Relaxed structures from a DFT study of the reaction AlH3(N(CH3)3)* → AlH3* + N(CH3)3* on Al/Ir-terminated IrAl(110) precovered with 2.9 PF3 per nm²

They can include metastable forms and reference structures, such as a clean host or a free molecule. Learned potentials proposed many of the starting structures, and made any amorphous part.

A slab (Al32F9Ir32P3), relaxed in rev-vdW-DF2 with the first 32 atoms held:
76
Lattice="10.4141 0 0 -3.4714 9.8185 0 0 0 27.5" pbc="T T F"
Ir 0.868 1.227 6
Al 3.471 1.227 6
Ir 6.075 1.227 6
Al 8.678 1.227 6
Al 0 3.682 6
Ir 2.603 3.682 6
Al 5.207 3.682 6
Ir 7.81 3.682 6
Ir -0.868 6.136 6
Al 1.736 6.136 6
Ir 4.339 6.136 6
Al 6.943 6.136 6
Al -1.736 8.591 6
Ir 0.868 8.591 6
Al 3.471 8.591 6
Ir 6.075 8.591 6
Al 0 0 8.126
Ir 2.603 0 8.126
Al 5.207 0 8.126
Ir 7.81 0 8.126
Ir -0.868 2.455 8.126
Al 1.736 2.455 8.126
Ir 4.339 2.455 8.126
Al 6.943 2.455 8.126
Al -1.736 4.909 8.126
Ir 0.868 4.909 8.126
Al 3.471 4.909 8.126
Ir 6.075 4.909 8.126
Ir -2.603 7.364 8.126
Al 0 7.364 8.126
Ir 2.603 7.364 8.126
Al 5.207 7.364 8.126
Ir 0.922 1.189 10.234
Ir 6.077 1.231 10.198
Al 8.688 1.242 10.248
Al -0.01 3.668 10.248
Ir 2.603 3.678 10.196
Ir 7.756 3.721 10.235
Ir -0.872 6.135 10.196
Ir 6.078 8.594 10.198
Al 3.485 1.23 10.273
Al 5.194 3.676 10.272
Al 1.728 6.125 10.273
Ir 4.333 6.141 10.265
Al 6.941 6.15 10.273
Al -1.737 8.578 10.272
Ir 0.873 8.587 10.265
Al 3.481 8.605 10.274
Ir 7.836 0.036 12.272
Ir 4.34 2.45 12.281
Ir 9.545 2.453 12.256
Ir 0.847 4.881 12.269
Ir 7.806 7.363 12.281
Al 5.261 0.037 12.427
Al 3.435 4.855 12.424
Al -0.04 7.312 12.424
Al 5.224 7.427 12.428
Al 10.395 0.013 12.488
Al 6.961 2.442 12.488
Al 1.712 2.48 12.474
Al -1.704 4.896 12.475
Ir 6.063 4.923 12.496
Ir 2.597 7.355 12.487
Ir -0.85 9.813 12.496
P 2.498 7.218 14.649
P 2.631 0.126 14.662
P 6.177 4.975 14.662
F 4.003 0.27 15.435
F 1.891 1.325 15.381
F 7.552 4.676 15.385
F 3.013 5.912 15.381
F 5.854 6.316 15.435
F 1.093 7.273 15.379
F 5.285 4.005 15.522
F 3.244 8.271 15.549
F -1.458 8.783 15.525
